Simulation summary

Compound  Symmetry  System  Method  Result
Cu2AuGaSe4  I-42m  +2% (100) biaxial strain  r²SCAN  average volume per atom 22.3 A^3/atom
La6SbBi5  C2/m  under uniaxial strain of -1.5% in the [100] direction  MACE-MPA-0 (machine-learned potential)  E_strain 1.673 meV per atom; uniaxial tensile stress (negative in compression) -0.947 GPa
YMn3Ga9  C2/m  -  SevenNet-0 (machine-learned potential)  bulk modulus K 86 GPa
BaSrCu2S2F2  P4mm  -  LDA  ΔE_f -2.27 eV atom⁻¹